First-principles data

Compound & System & Functional & Hirshfeld charge Q$_{Hirsh}$ (reacting O, TS) [e] & Change in the supercell's outward dipole moment upon forming the adsorbed products from the surface before the step [e Å] \\
\hline
adsorbate-free anatase TiO$_2$(101) & reaction Si2Cl6 → SiCl3* + SiCl3* (dissociative adsorption; SiCl3 = trichlorosilyl), slab area 1.16 nm² per cell & r2SCAN+rVV10 & -0.40 & -0.40 \\